DFT results

| Crystal | Space group | Method | Result |
|---|---|---|---|
| Ba3NiSn2O9 | P-3m1 | r2SCAN+U | spin polarization at EF 99 % |
| Sr3Cu4Ag2 | C2/m | r2SCAN meta-GGA | Sr 4d contribution to N(EF) in states per eV per Sr atom 0.42; Cu 3d contribution to N(EF) in states per eV per Cu atom 0.055; Ag 4d contribution to N(EF) in states per eV per Ag atom 0.029 |
| Cs2Ag2US4 | C2/m | r2SCAN+rVV10 shifted to the HSE06 gap | index of refraction at 589 nm almost perpendicular to the ab-plane 2.24; refractive index at 589 nm in a direction 8° from the a axis 2.45; real part of the refractive index for E ∥ b at 589 nm 2.47 |
| Ba2MnPd3Sb4 | P-4m2 | r2SCAN+rVV10 | Vzz at the Ba nucleus 2.79 ×10²¹ V/m²; asymmetry parameter η of the Ba EFG tensor 0.57; absolute value of the nuclear quadrupole coupling constant of barium 15.9 MHz; frequency of the uppermost Ba NQR line 8.36 MHz; Vzz at the Mn nucleus 0.69 ×10²¹ V/m²; asymmetry parameter η of the Mn EFG tensor 0.00 |